First-principles data

- H-containing amorphous SiOCN (11 at.% H, simulated as Si₄₀O₄₀N₁₈C₁₀H₁₄), reaction Si-O + NH3 → Si-NH2 + H-O of one molecule with one Si-O bond, one 1.65 Å bond screened for low saddle-point and product energies, nearest neighbours 2 O plus 2 N for the attacked Si and 2 Si for the leaving O, whose bond angle is 134°: PBE0-D3(BJ) on r2SCAN+rVV10 geometries (remark: not checked against measurements; the glass is a bond-switching model) pre-reaction complex (PRC) formation energy from the free gas molecule and the empty glass host -0.64 eV
- pristine TiN (100) facet, surface Ti atom (bonded to 5 N, and to N of the adsorbate; 0.1 Å below the adsorbate-free surface's top heavy atom; one of 2 alike) beside intact adsorbed N2H4, 0.86 nm⁻² coverage: r2SCAN ΔSCF on r2SCAN+rVV10 geometries (remark: its lab check passed, but had no case like this) Ti 2p3/2 initial-state shift vs. the substrate line 0.23 eV
- *RuO₃ → *RuO₂ + *O over Ru(101̄5): optB88-vdW//rev-vdW-DF2 (remark: the same calculation in rev-vdW-DF2 missed its lab check; the barrier may be too low, as DFT didn't follow the whole path) intrinsic activation energy of the surface step, from the adsorbed reactant 0.16 eV, transition-state level on the energy profile, with the gas-phase reactant as zero -6.15 eV
- In1 P1, interstitial tungsten atom (Wᵢ), growth conditions chosen to minimise the dopant's formation energy, W chemical potential -0.16 eV referenced to the element: r2SCAN+rVV10 with HSE06 band edges (remark: a lower state may be missing; an unsure finite-size correction; not checked against measurements) energy of formation for net charge +4 with the electron chemical potential at the VBM 3.00 eV
- single extra Cu atom in B- and P-containing silicate glass (BPSG) with 3 B and 2 P per 14 Si, charge state +2, averaged over the lowest-energy site in each cell: r2SCAN (remark: the glass is a bond-switching model) QTAIM charge of Cu 1.32 e, net spin magnetization 1 μB
- perovskite-structured CaTiO₃, (111) film at +2% biaxial strain, space group Pc, pseudocubic axes a ≤ b ≤ c: PBEsol on r2SCAN+rVV10 geometries (remark: this method missed its lab check) a-axis high-frequency permittivity ε_∞ 6.16, ε_∞ along b 6.16, cc component of the high-frequency dielectric tensor ε_∞ 6.00
- a-InGaO (In:Ga = 3:1), O atom (bonded to 1 In and 2 Ga; 3.73 Å from the defect) at interstitial H (charge -1; as a hydroxyl; nearest metals In at 2.6 Å, In at 2.6 Å, In at 2.7 Å, Ga at 2.8 Å and Ga at 2.9 Å): r2SCAN (remark: such values missed their lab check; a learned potential made the glass; it may ionize in a larger cell; metals trap two of the electrons, and in HSE06 such forms are almost never as stable as charge +1) oxygen-17 quadrupolar coupling C_Q 5.98 MHz, η (EFG) 0.57
- CH₃C(CH₃)N_ads on cobalt (0001): rev-vdW-DF2 nearest surface Co distance from adsorbate C 2.33 angstrom, nearest surface Co distance from adsorbate N 1.88 angstrom, C–C bond distance in the adsorbate 1.51 angstrom, length of the C–N bond in the adsorbed state 1.33 angstrom